Computed values

Q: What does r²SCAN+U (on a learned potential's structures, which DFT didn't relax again where its forces were small, with any size correction from that potential's own relaxations) give for WO3 (tungsten(VI) oxide) (P21/c) (remark: here with no correction for the supercell's size)?
A: The activation energy for oxygen migration by the vacancy mechanism along the most favourable path is 0.64 eV.